[r2SCAN meta-GGA] zinc orthostannate (Zn2SnO4) in P4_122, C replacing Sn (C_{Sn}) (remark: this charge state isn't settled): Bader charge on C for defect charge state q = +4 = 2.32 e, Bader charge on C for defect charge state q = +2 = 2.32 e, Bader charge on C for defect charge state q = +1 = 2.32 e
[r2SCAN meta-GGA] InAlP2 in P-4m2, C replacing P (C_{P}): Bader charge on C for defect charge state q = -1 = -2.17 e
[r2SCAN+rVV10] cristobalite-like GeSe2 in I-42d, C on Se's site: Bader charge on C for defect charge state q = +2 = -0.90 e, Bader charge on C for defect charge state q = +1 = -0.96 e